The reaction O-H* + Ru(PhEt)(Et-chd) → O-Ru(PhEt)(Et-chd·H)* (Ru(PhEt)(Et-chd) = (1-ethyl-1,4-cyclohexadiene)(ethylbenzene)ruthenium) at a full inhibitor layer of acetic acid (bound by AcOH + OH* → C2H3O2* + H2O; 0.7 per nm²) on amorphous SiO<sub>2</sub> with a methylated surface, used as a model of SiOCH, having 2.8 Si-CH<sub>3</sub> and 1.4 OH per square nanometer (1.45 nm² cell, gas at 10 Pa) was studied in transition-state theory on r2SCAN+rVV10 (remark: not checked against measurements; crowded by its periodic images; one patch of a glass that a learned potential made; the slab may have a lower form; with estimated vibrations), where its Arrhenius E<sub>a</sub> of the reaction from the adsorbed state at 250 °C equals 1.88 eV, its log10 of the forward prefactor in s⁻¹ at 250 °C, with the adsorbed state as the initial state equals 12.6, its log10 k<sub>fwd</sub> (k<sub>fwd</sub> in s⁻¹, adsorbed reactant) at 250 °C equals -5.5 and its log₁₀ of the forward reaction rate per surface site (s⁻¹) at 250 °C, back reaction ignored equals -14.0.